Q: What does r2SCAN give for fluorine incorporated in place of oxygen in an amorphous oxide of In, Ga and Zn in the atomic ratio 1:3:2 (charge +1, as a fluoride ion, with F bonded to Ga at 1.93 Å, Ga at 1.98 Å, Zn at 2.22 Å) (remark: a learned potential made the glass)?
A: The highest harmonic wavenumber of the defect's atoms, with the host held is 438 cm-1 and the Bader charge of that F is -0.79 e.

Task: estimate the r2SCAN result for interstitial Cl in amorphous InGaZnO4 of low density (5.53 g/cm³) (charge -1, as a chloride ion, with Cl bonded to Ga at 2.45 Å, In at 2.65 Å, In at 2.98 Å) (remark: a learned potential made the glass).
Answer: highest harmonic wavenumber of the defect's atoms, with the host held 227 cm-1 and Bader charge of that Cl -0.68 e

Q: What does r2SCAN give for the Cl_O defect in a-In-Ga-O (In/Ga = 1/1) (charge -1, as a chloride ion, with two electrons trapped near it, with Cl bonded to In at 2.60 Å, In at 2.63 Å, In at 2.73 Å) (remark: a learned potential made the glass; the ion has left its site, so it's more like an interstitial near a neutral vacancy)?
A: The highest harmonic wavenumber of the defect's atoms, with the host held is 262 cm-1 and the Bader charge of that Cl is -0.69 e.

Q: What does r2SCAN give for N on O's site in amorphous In-Zn oxide (In:Zn = 1:2) (charge -1, as a nitride ion, with N bonded to Zn at 1.93 Å, In at 2.15 Å, In at 2.18 Å, In at 2.21 Å) (remark: a learned potential made the glass)?
A: The highest harmonic wavenumber of the defect's atoms, with the host held is 628 cm-1 and the Bader charge of that N is -1.55 e.

Task: estimate the r2SCAN result for fluorine incorporated in place of oxygen in an amorphous oxide of In, Ga and Zn in the atomic ratio 2:1:2 (charge +1, as a fluoride ion, with F bonded to Ga at 1.85 Å, In at 2.26 Å, Zn at 2.49 Å) (remark: a learned potential made the glass).
Answer: highest harmonic wavenumber of the defect's atoms, with the host held 466 cm-1 and Bader charge of that F -0.78 e

Q: What does r2SCAN give for Cl on O's site in amorphous In2O3 (charge +1, as a chloride ion, with Cl bonded to In at 2.45 Å, In at 2.61 Å, In at 2.68 Å, In at 2.95 Å) (remark: a learned potential made the glass)?
A: The highest harmonic wavenumber of the defect's atoms, with the host held is 284 cm-1 and the Bader charge of that Cl is -0.61 e.

Task: estimate the r2SCAN result for interstitial O in non-crystalline In-Ga oxide of metal ratio In:Ga = 1:5 (charge -2, as an oxide ion, with O bonded to Ga at 1.87 Å, In at 2.12 Å, In at 2.18 Å) (remark: a learned potential made the glass).
Answer: highest harmonic wavenumber of the defect's atoms, with the host held 588 cm-1 and Bader charge of that O -1.29 e

Q: What does r2SCAN give for the F_O defect in a-In-Zn-O (In/Zn = 2/1) (charge +1, as a fluoride ion, with F bonded to Zn at 1.96 Å, In at 2.13 Å, Zn at 2.46 Å) (remark: a learned potential made the glass)?
A: The highest harmonic wavenumber of the defect's atoms, with the host held is 423 cm-1 and the Bader charge of that F is -0.79 e.

Task: estimate the r2SCAN result for interstitial oxygen in amorphous indium gallium zinc oxide (In:Ga:Zn = 4:2:3) (charge -2, as an oxide ion, with O bonded to Zn at 1.92 Å, In at 2.11 Å, In at 2.19 Å) (remark: a learned potential made the glass).
Answer: highest harmonic wavenumber of the defect's atoms, with the host held 583 cm-1 and Bader charge of that O -1.30 e

Q: What does r2SCAN give for fluorine incorporated in place of oxygen in an amorphous oxide of In, Ga and Zn in the atomic ratio 1:1:4 (charge -1, as a fluoride ion, with two electrons trapped near it, with F bonded to Zn at 2.07 Å, Zn at 2.11 Å, Zn at 2.29 Å) (remark: a learned potential made the glass; in a larger cell the conduction band may take its electrons)?
A: The highest harmonic wavenumber of the defect's atoms, with the host held is 305 cm-1 and the Bader charge of that F is -0.82 e.

Task: estimate the r2SCAN result for F on O's site in amorphous In-Ga-Zn oxide (In:Ga:Zn = 3:2:1) (charge -1, as a fluoride ion, with two electrons trapped near it, with F bonded to Zn at 1.97 Å, Ga at 2.10 Å) (remark: a learned potential made the glass).
Answer: highest harmonic wavenumber of the defect's atoms, with the host held 441 cm-1 and Bader charge of that F -0.83 e

Task: estimate the r2SCAN result for N on O's site in amorphous In-Zn oxide (In:Zn = 1:3) (charge -1, as a nitride ion, with N bonded to Zn at 1.92 Å, Zn at 1.94 Å, Zn at 1.94 Å, In at 2.13 Å) (remark: a learned potential made the glass).
Answer: highest harmonic wavenumber of the defect's atoms, with the host held 601 cm-1 and Bader charge of that N -1.50 e